Computed values

With r2SCAN on r2SCAN+rVV10 geometries, we obtain for HfS₂ (P-3m1) with Cl replacing 1.04% of the S atoms, i.e. 3.1×10²⁰ Cl atoms per cm³ (layered bulk crystal, periodic neutral dopants, pristine r2SCAN+rVV10 cell, no SOC) (remark: not checked against measurements) an energy of the lowest split conduction-band-edge level in the doped crystal relative to the undoped edge of -0.028 eV, a spectral weight of the lowest level of the split conduction band edge of 82 %, a doping-induced shift of the second-lowest level of the split conduction band edge of 0.097 eV and a spectral weight of the first excited sublevel of the split conduction band minimum (CBM) of 17 %.

With TASK on r2SCAN geometries, we obtain for As-site-doped AlAs (F-43m) with 6.8×10²⁰ C atoms per cm³ (3.12% of that sublattice) (regularly spaced neutral dopants, constrained to the pristine r2SCAN cell, no SO coupling) (remark: not checked against measurements) an energy of the lowest split conduction-band-edge level in the doped crystal relative to the undoped edge of -0.005 eV, a spectral weight of the lowest level of the split conduction band edge of 66 %, a doping-induced shift of the second-lowest level of the split conduction band edge of 0.126 eV and a spectral weight of the first excited sublevel of the split conduction band minimum (CBM) of 32 %.

With TASK on r2SCAN geometries, we obtain for β-Ga2O3 (C2/m) with Bi on 1.67% of the Ga sites (6.3×10²⁰ cm⁻³) (periodic array of neutral dopants, site beside 6 O, at the undoped r2SCAN lattice, no spin-orbit coupling) (remark: not checked against measurements) an energy of the lowest split conduction-band-edge level in the doped crystal relative to the undoped edge of -2.748 eV, a spectral weight of the lowest level of the split conduction band edge of 9 %, a doping-induced shift of the second-lowest level of the split conduction band edge of 0.139 eV and a spectral weight of the first excited sublevel of the split conduction band minimum (CBM) of 90 %.

With LAK on r2SCAN geometries, we obtain for the 3C polytype of SiC (F-43m) with sulfur substituting for 3.12% of the carbon at a dopant density of 1.5×10²¹ cm⁻³ (regularly spaced neutral dopants, constrained to the pristine r2SCAN cell, no SO coupling) (remark: not checked against measurements) an energy of the lowest split conduction-band-edge level in the doped crystal relative to the undoped edge of -0.675 eV, a spectral weight of the lowest level of the split conduction band edge of 32 %, a doping-induced shift of the second-lowest level of the split conduction band edge of -0.051 eV and a spectral weight of the first excited sublevel of the split conduction band minimum (CBM) of 66 %.

With LAK on r2SCAN geometries, we obtain for InAlP₂:Si (P-4m2, [Si] = 3.4×10²⁰ cm⁻³, 3.12% of In sites) (ordered alloy, neutral dopants in a periodic supercell, undoped r2SCAN lattice parameters, without SOC) (remark: not checked against measurements) an energy of the lowest split conduction-band-edge level in the doped crystal relative to the undoped edge of -0.076 eV, a spectral weight of the lowest level of the split conduction band edge of 89 %, a doping-induced shift of the second-lowest level of the split conduction band edge of 0.440 eV and a spectral weight of the first excited sublevel of the split conduction band minimum (CBM) of 9 %.

Calculations on hexagonal AlN (P63mc) with Sn substituting for 6.25% of the Al atoms (3.0×10²¹ cm⁻³) (regularly spaced neutral dopants, constrained to the pristine r2SCAN cell, no SO coupling) with r2SCAN meta-GGA (remark: not checked against measurements; its carriers are neither clearly free nor bound; the conduction band edge is ill-defined) yield a change in energy on doping of the lowest component of the split majority-spin conduction band edge of -1.775 eV, a spectral weight of the lowest level arising from conduction-band-edge splitting in the majority-spin channel of 43 %, a dopant-induced energy shift of the second-lowest level arising from conduction-band-edge splitting in the majority-spin channel of 0.335 eV and a spectral weight of the second-lowest level into which the conduction band edge splits, majority spin of 45 %.

Calculations on Si (Fd-3m) doped with 0.463 at.% substitutional N (2.3×10²⁰ cm⁻³) (without spin-orbit coupling, r2SCAN cell size and shape kept as before doping, periodically spaced neutral dopants, local point group 3m) with TASK on r2SCAN geometries (remark: not checked against measurements; another form is close in energy, and other methods may prefer it) yield a doping-induced shift of the lowest sublevel of the split Ec (minority spin, ↓) of -0.084 eV, a spectral weight of the lowest minority-spin CBM-derived level of 32 %, a shift of the second-lowest minority-spin CBM-derived level upon doping of 0.014 eV, a host CBM character of the second-lowest CBM-derived minority-spin level of 48 %, a shift upon doping of the third-lowest split CB-edge level, spin-minority of 0.181 eV and a spectral weight of the third-lowest level into which the conduction band edge splits, minority spin of 17 %.

Calculations on 3C-SiC (F-43m) with Be on 3.12% of the Si sites (1.5×10²¹ cm⁻³) (periodic array of neutral dopants, at the undoped r2SCAN lattice, site symmetry 3m, no spin-orbit coupling) with LAK on r2SCAN geometries (remark: not checked against measurements; another form is close in energy, and other methods may prefer it) yield a doping-induced shift of the lowest sublevel of the split Ec (minority spin, ↓) of 0.086 eV, a spectral weight of the lowest minority-spin CBM-derived level of 33 %, a shift of the second-lowest minority-spin CBM-derived level upon doping of 0.177 eV and a host CBM character of the second-lowest CBM-derived minority-spin level of 66 %.

Calculations on 2H-WSe2 (P63/mmc) with Re on 2% of the W sites (3.2×10²⁰ cm⁻³) (bulk layered crystal, periodic array of neutral dopants, at the undoped r2SCAN+rVV10 lattice, site symmetry mm2, no spin-orbit coupling) with r2SCAN on r2SCAN+rVV10 geometries (remark: not checked against measurements; another form is close in energy, and other methods may prefer it) yield a change in energy on doping of the lowest component of the split majority-spin conduction band edge of -0.365 eV, a spectral weight of the lowest level arising from conduction-band-edge splitting in the majority-spin channel of 13 %, a dopant-induced energy shift of the second-lowest level arising from conduction-band-edge splitting in the majority-spin channel of 0.011 eV, a spectral weight of the second-lowest level into which the conduction band edge splits, majority spin of 64 %, a shift on doping of the third-lowest level of the split conduction band edge (majority spin) of 0.072 eV and a percentage spectral weight of the third-lowest split CBM level, majority-spin channel of 17 %.

Calculations on Ge (Fd-3m) with S on 1.56% of the Ge sites (6.8×10²⁰ cm⁻³) (periodic array of neutral dopants, at the undoped r2SCAN lattice, no spin-orbit coupling, conduction band edge taken at L) with LAK on r2SCAN geometries (remark: not checked against measurements; its carriers are neither clearly free nor bound) yield an energy of the lowest split conduction-band-edge level in the doped crystal relative to the undoped edge of -0.755 eV, a spectral weight of the lowest level of the split conduction band edge of 12 %, a doping-induced shift of the second-lowest level of the split conduction band edge of -0.035 eV and a spectral weight of the first excited sublevel of the split conduction band minimum (CBM) of 79 %.

With TASK on r2SCAN+rVV10 geometries, we obtain for Sn_In-substituted γ-InSe (R3m) at an Sn fraction of 3.12% on the In site, 5.3×10²⁰ cm⁻³ (bulk layered crystal, periodic array of neutral dopants, site beside 3 Se and 1 In (in its layer's upper half, along z), at the undoped r2SCAN+rVV10 lattice, site symmetry m, no spin-orbit coupling) (remark: not checked against measurements; another form is close in energy, and other methods may prefer it; the conduction band edge is ill-defined) a doping-induced shift of the lowest sublevel of the split Ec (minority spin, ↓) of -0.169 eV, a spectral weight of the lowest minority-spin CBM-derived level of 73 %, a shift of the second-lowest minority-spin CBM-derived level upon doping of 0.287 eV and a host CBM character of the second-lowest CBM-derived minority-spin level of 24 %.

With TASK on r2SCAN+rVV10 geometries, we obtain for 2H-WS2 (P63/mmc) with Tc on 4.17% of the W sites (7.7×10²⁰ cm⁻³) (bulk layered crystal, periodic array of neutral dopants, at the undoped r2SCAN+rVV10 lattice, site symmetry mm2, no spin-orbit coupling) (remark: not checked against measurements; another form is close in energy, and other methods may prefer it) a doping-induced shift of the lowest sublevel of the split Ec (minority spin, ↓) of -0.311 eV, a spectral weight of the lowest minority-spin CBM-derived level of 13 %, a shift of the second-lowest minority-spin CBM-derived level upon doping of -0.110 eV, a host CBM character of the second-lowest CBM-derived minority-spin level of 15 %, a shift upon doping of the third-lowest split CB-edge level, spin-minority of 0.031 eV and a spectral weight of the third-lowest level into which the conduction band edge splits, minority spin of 59 %.

Calculations on S-substituted Si (Fd-3m, dopant site fraction 3.12%, dopant density 1.5×10²¹ cm⁻³) (regularly spaced neutral dopants, constrained to the pristine r2SCAN cell, no SO coupling) with HSE06 on r2SCAN geometries (remark: not checked against measurements; its carriers are neither clearly free nor bound; the conduction band edge is ill-defined) yield an energy of the lowest split conduction-band-edge level in the doped crystal relative to the undoped edge of -0.438 eV, a spectral weight of the lowest level of the split conduction band edge of 57 %, a doping-induced shift of the second-lowest level of the split conduction band edge of 0.209 eV and a spectral weight of the first excited sublevel of the split conduction band minimum (CBM) of 37 %.

Calculations on cubic BN (F-43m) with S at 3.12% of the N positions and a dopant density of 2.7 × 10²¹ /cm³ (regularly spaced neutral dopants, constrained to the pristine r2SCAN cell, no SO coupling) with r2SCAN meta-GGA (remark: not checked against measurements) yield an energy of the lowest split conduction-band-edge level in the doped crystal relative to the undoped edge of -0.299 eV, a spectral weight of the lowest level of the split conduction band edge of 33 %, a doping-induced shift of the second-lowest level of the split conduction band edge of -0.217 eV and a spectral weight of the first excited sublevel of the split conduction band minimum (CBM) of 66 %.

With r2SCAN meta-GGA, we obtain for Sb-site-doped GaSb (F-43m) with 5.5×10²⁰ C atoms per cm³ (3.12% of that sublattice) (regular array of uncharged dopant atoms, r2SCAN+rVV10-optimized cell of the undoped host, spin-orbit effects omitted) (remark: not checked against measurements; the conduction band edge is ill-defined) an energy of the lowest split conduction-band-edge level in the doped crystal relative to the undoped edge of -0.389 eV, a spectral weight of the lowest level of the split conduction band edge of 56 %, a doping-induced shift of the second-lowest level of the split conduction band edge of 0.177 eV and a spectral weight of the first excited sublevel of the split conduction band minimum (CBM) of 36 %.

With r2SCAN meta-GGA, we obtain for Se-doped In₂O₃ (Ia-3, 9.5×10²⁰ cm⁻³, 3.12% of In sites substituted) (ordered neutral dopants, site CN = 6 (O neighbors), undoped-host lattice (r2SCAN), site sym. 1, w/o SOC) (remark: not checked against measurements; another form is close in energy, and other methods may prefer it) an energy of the lowest split conduction-band-edge level in the doped crystal relative to the undoped edge of -1.364 eV, a spectral weight of the lowest level of the split conduction band edge of 15 %, a doping-induced shift of the second-lowest level of the split conduction band edge of 0.181 eV and a spectral weight of the first excited sublevel of the split conduction band minimum (CBM) of 79 %.

Calculations on hexagonal AlN (P63mc) with Pb substituting for 2.78% of the Al atoms (1.3×10²¹ cm⁻³) (regularly spaced neutral dopants, constrained to the pristine r2SCAN cell, no SO coupling) with r2SCAN meta-GGA (remark: not checked against measurements; the conduction band edge is ill-defined) yield a doping-induced shift of the lowest sublevel of the split Ec (minority spin, ↓) of -1.622 eV, a spectral weight of the lowest minority-spin CBM-derived level of 24 %, a shift of the second-lowest minority-spin CBM-derived level upon doping of 0.242 eV and a host CBM character of the second-lowest CBM-derived minority-spin level of 74 %.

With LAK on r2SCAN geometries, we obtain for heavily Ti-doped 4H-SiC (P6_3mc) with 2.78% substitution on the Si sublattice (1.3×10²¹ cm⁻³) (periodic neutral impurity centers of 3m symmetry, pseudo-cubic site with a first shell of 4 C, pristine r2SCAN lattice vectors, non-SOC calculation) (remark: not checked against measurements; another form is close in energy, and other methods may prefer it) an energy of the lowest split conduction-band-edge level in the doped crystal relative to the undoped edge of -0.252 eV, a spectral weight of the lowest level of the split conduction band edge of 45 %, a doping-induced shift of the second-lowest level of the split conduction band edge of -0.010 eV, a spectral weight of the first excited sublevel of the split conduction band minimum (CBM) of 10 %, a doping-induced shift of the third-lowest sublevel of the split conduction band edge of 0.161 eV and a spectral weight of the third-lowest level into which the conduction band edge splits of 36 %.

With TASK on r2SCAN geometries, we obtain for AlSb (F-43m) with Si on 1.56% of the Al sites (2.7×10²⁰ cm⁻³) (periodic array of neutral dopants, at the undoped r2SCAN+rVV10 lattice, no spin-orbit coupling) (remark: not checked against measurements; the conduction band edge is ill-defined) a doping-induced shift of the lowest sublevel of the split Ec (minority spin, ↓) of -0.148 eV, a spectral weight of the lowest minority-spin CBM-derived level of 24 %, a shift of the second-lowest minority-spin CBM-derived level upon doping of 0.020 eV and a host CBM character of the second-lowest CBM-derived minority-spin level of 73 %.

Calculations on hexagonal GaN (P63mc) with F substituting for 2.78% of the N atoms (1.2×10²¹ cm⁻³) (neutral dopants repeated periodically, r2SCAN lattice constants of the undoped host, site symmetry m (Cs), SOC neglected) with LAK on r2SCAN geometries (remark: not checked against measurements; another form is close in energy, and other methods may prefer it; the conduction band edge is ill-defined) yield an energy of the lowest split conduction-band-edge level in the doped crystal relative to the undoped edge of -1.782 eV, a spectral weight of the lowest level of the split conduction band edge of 20 %, a doping-induced shift of the second-lowest level of the split conduction band edge of 0.359 eV and a spectral weight of the first excited sublevel of the split conduction band minimum (CBM) of 76 %.

Calculations on 2H-MoSe₂ (P63/mmc) with a substitutional Br_Se density of 6.7×10²⁰ cm⁻³ (2.08% of the Se sublattice) (layered bulk crystal, periodic neutral dopants, pristine r2SCAN+rVV10 cell, no SOC) with LAK on r2SCAN+rVV10 geometries (remark: not checked against measurements) yield an energy of the lowest split conduction-band-edge level in the doped crystal relative to the undoped edge of -0.124 eV, a spectral weight of the lowest level of the split conduction band edge of 44 %, a doping-induced shift of the second-lowest level of the split conduction band edge of -0.014 eV and a spectral weight of the first excited sublevel of the split conduction band minimum (CBM) of 44 %.

Calculations on α-Ga₂O₃ (R-3c) doped with Sb on 1.56% of the Ga sites (6.5×10²⁰ cm⁻³) (regularly spaced neutral dopants, constrained to the pristine r2SCAN cell, no SO coupling) with r2SCAN meta-GGA (remark: not checked against measurements; the conduction band edge is ill-defined) yield an energy of the lowest split conduction-band-edge level in the doped crystal relative to the undoped edge of -1.088 eV, a spectral weight of the lowest level of the split conduction band edge of 23 %, a doping-induced shift of the second-lowest level of the split conduction band edge of 0.236 eV and a spectral weight of the first excited sublevel of the split conduction band minimum (CBM) of 77 %.

Calculations on P4̅m2 InAlP₂ with Te at 1.4×10²¹ cm⁻³ on 6.25% of P sites (ordered alloy, neutral dopants in a periodic supercell, undoped r2SCAN lattice parameters, without SOC) with HSE06 on r2SCAN geometries (remark: not checked against measurements) yield an energy of the lowest split conduction-band-edge level in the doped crystal relative to the undoped edge of -0.460 eV, a spectral weight of the lowest level of the split conduction band edge of 39 %, a doping-induced shift of the second-lowest level of the split conduction band edge of 0.042 eV, a spectral weight of the first excited sublevel of the split conduction band minimum (CBM) of 49 %, a doping-induced shift of the third-lowest sublevel of the split conduction band edge of 0.237 eV and a spectral weight of the third-lowest level into which the conduction band edge splits of 10 %.

Calculations on 2H-MoSe₂ (space group P63/mmc) doped with 2.0×10²¹ cm⁻³ tellurium occupying 6.25% of the selenium sites (layered bulk crystal, periodic neutral dopants, pristine r2SCAN+rVV10 cell, no SOC) with TASK on r2SCAN+rVV10 geometries (remark: not checked against measurements) yield an energy of the lowest split conduction-band-edge level in the doped crystal relative to the undoped edge of -0.043 eV, a spectral weight of the lowest level of the split conduction band edge of 85 %, a doping-induced shift of the second-lowest level of the split conduction band edge of 0.036 eV and a spectral weight of the first excited sublevel of the split conduction band minimum (CBM) of 12 %.

With LAK on r2SCAN geometries, we obtain for Se-doped SiGe (F-43m, 6.25% of Ge sites substituted, 1.5×10²¹ cm⁻³) (ordered alloy, neutral dopants in a periodic supercell, undoped r2SCAN lattice parameters, without SOC) (remark: not checked against measurements; its carriers are neither clearly free nor bound; the conduction band edge is ill-defined) an energy of the lowest split conduction-band-edge level in the doped crystal relative to the undoped edge of -0.389 eV, a spectral weight of the lowest level of the split conduction band edge of 58 %, a doping-induced shift of the second-lowest level of the split conduction band edge of 0.218 eV and a spectral weight of the first excited sublevel of the split conduction band minimum (CBM) of 36 %.

Calculations on the 3C polytype of SiC (F-43m) with thallium substituting for 3.12% of the carbon at a dopant density of 1.5×10²¹ cm⁻³ (regularly spaced neutral dopants, constrained to the pristine r2SCAN cell, no SO coupling) with r2SCAN meta-GGA (remark: not checked against measurements; the conduction band edge is ill-defined) yield a change in energy on doping of the lowest component of the split majority-spin conduction band edge of -0.380 eV, a spectral weight of the lowest level arising from conduction-band-edge splitting in the majority-spin channel of 30 %, a dopant-induced energy shift of the second-lowest level arising from conduction-band-edge splitting in the majority-spin channel of 0.210 eV and a spectral weight of the second-lowest level into which the conduction band edge splits, majority spin of 63 %.

Calculations on heavily Tl-doped 4H-SiC (P6_3mc) with 6.25% substitution on the C sublattice (3.0×10²¹ cm⁻³) (dopants: neutral and periodic, site: hexagonal, neighbors: 4 Si, lattice: undoped r2SCAN, site symmetry: 3m, SOC: off) with LAK on r2SCAN geometries (remark: not checked against measurements; the structure may be peculiar to so small a cell; another form is close in energy, and other methods may prefer it; the conduction band edge is ill-defined) yield an energy of the lowest split conduction-band-edge level in the doped crystal relative to the undoped edge of -3.115 eV, a spectral weight of the lowest level of the split conduction band edge of 10 %, a doping-induced shift of the second-lowest level of the split conduction band edge of -0.142 eV, a spectral weight of the first excited sublevel of the split conduction band minimum (CBM) of 13 %, a doping-induced shift of the third-lowest sublevel of the split conduction band edge of 0.256 eV and a spectral weight of the third-lowest level into which the conduction band edge splits of 36 %.

With HSE06 on r2SCAN geometries, we obtain for Si (Fd-3m) doped with 1.56 at.% substitutional O (7.7×10²⁰ cm⁻³) (neutral dopant superlattice, r2SCAN cell parameters of the undoped host, mm2 (C2v) symmetry at the dopant, SOC excluded) (remark: not checked against measurements) an energy of the lowest split conduction-band-edge level in the doped crystal relative to the undoped edge of 0.026 eV, a spectral weight of the lowest level of the split conduction band edge of 86 %, a doping-induced shift of the second-lowest level of the split conduction band edge of 0.180 eV and a spectral weight of the first excited sublevel of the split conduction band minimum (CBM) of 9 %.

With HSE06 on r2SCAN geometries, we obtain for InGaZnO4 (R3m) with Re on 11.1% of the Zn sites (1.4×10²¹ cm⁻³) (crystal with Ga and Zn in separate layers, periodic array of neutral dopants, at the undoped r2SCAN lattice, site symmetry 1, no spin-orbit coupling) (remark: not checked against measurements; another form is close in energy, and other methods may prefer it) a change in energy on doping of the lowest component of the split majority-spin conduction band edge of -0.913 eV, a spectral weight of the lowest level arising from conduction-band-edge splitting in the majority-spin channel of 26 %, a dopant-induced energy shift of the second-lowest level arising from conduction-band-edge splitting in the majority-spin channel of 0.031 eV and a spectral weight of the second-lowest level into which the conduction band edge splits, majority spin of 72 %.

Calculations on cubic BN (F-43m) with C at 6.25% of the B positions and a dopant density of 5.3 × 10²¹ /cm³ (without spin-orbit coupling, r2SCAN cell size and shape kept as before doping, periodically spaced neutral dopants, local point group 3m) with HSE06 on r2SCAN geometries (remark: not checked against measurements; the conduction band edge is ill-defined) yield a change in energy on doping of the lowest component of the split majority-spin conduction band edge of -2.786 eV, a spectral weight of the lowest level arising from conduction-band-edge splitting in the majority-spin channel of 14 %, a dopant-induced energy shift of the second-lowest level arising from conduction-band-edge splitting in the majority-spin channel of 0.062 eV, a spectral weight of the second-lowest level into which the conduction band edge splits, majority spin of 66 %, a shift on doping of the third-lowest level of the split conduction band edge (majority spin) of 0.942 eV and a percentage spectral weight of the third-lowest split CBM level, majority-spin channel of 17 %.

Calculations on V-substituted 3C-SiC (F-43m) at a doping level of 1.5×10²¹ atoms/cm³ (3.12% of C lattice positions) (without spin-orbit coupling, r2SCAN cell size and shape kept as before doping, periodically spaced neutral dopants, local point group 3m) with TASK on r2SCAN geometries (remark: not checked against measurements; the conduction band edge is ill-defined) yield a change in energy on doping of the lowest component of the split majority-spin conduction band edge of -0.854 eV, a spectral weight of the lowest level arising from conduction-band-edge splitting in the majority-spin channel of 15 %, a dopant-induced energy shift of the second-lowest level arising from conduction-band-edge splitting in the majority-spin channel of -0.748 eV, a spectral weight of the second-lowest level into which the conduction band edge splits, majority spin of 32 %, a shift on doping of the third-lowest level of the split conduction band edge (majority spin) of 0.540 eV and a percentage spectral weight of the third-lowest split CBM level, majority-spin channel of 32 %.

Calculations on InGaZnO₄ (R3m) with [Sb_Zn] = 4.9×10²⁰ cm⁻³ (4% of all Zn sites) (crystalline, separate Ga and Zn layers, periodic dopants (q = 0, site sym. m), undoped r2SCAN cell, w/o SOC) with r2SCAN meta-GGA (remark: not checked against measurements) yield an energy of the lowest split conduction-band-edge level in the doped crystal relative to the undoped edge of -0.719 eV, a spectral weight of the lowest level of the split conduction band edge of 32 %, a doping-induced shift of the second-lowest level of the split conduction band edge of 0.267 eV and a spectral weight of the first excited sublevel of the split conduction band minimum (CBM) of 67 %.